Computed values

Within AMSET (r2SCAN's bands fitted to HSE06's, with spin-orbit coupling), Pd2ICl3 [P1] (temperature: 300, bands: hse06, carriers: holes, doping: 19) is found to have a 1/τ_POP (holes, pure crystal, 300 K) of 23.9 per ps and an AMSET-predicted Seebeck coefficient α at n_h = 10¹⁹ cm⁻³ and T = 300 K of 367 uV/K.

La2SbH3 [P-3m1] (temperature: 300, bands: hse06, carriers: holes, doping: 19) was studied in AMSET without the carriers' screening of phonons (r2SCAN's bands fitted to HSE06's, with spin-orbit coupling), where its 1/τ_POP (holes, pure crystal, 300 K) equals 19.9 per ps.

MoSeS [P63mc] (temperature: 300, bands: hse06, carriers: holes, doping: 19) was studied in AMSET (r2SCAN's bands fitted to HSE06's, with spin-orbit coupling), where its 1/τ_POP (holes, pure crystal, 300 K) equals 1.7 per ps and its AMSET-predicted Seebeck coefficient α at n_h = 10¹⁹ cm⁻³ and T = 300 K equals 289 uV/K.

MgSb2I2 [R-3m] (temperature: 300, bands: hse06, carriers: holes, doping: 19) was studied in AMSET (r2SCAN's bands fitted to HSE06's, with spin-orbit coupling), where its 1/τ_POP (holes, pure crystal, 300 K) equals 52.0 per ps and its AMSET-predicted Seebeck coefficient α at n_h = 10¹⁹ cm⁻³ and T = 300 K equals 271 uV/K.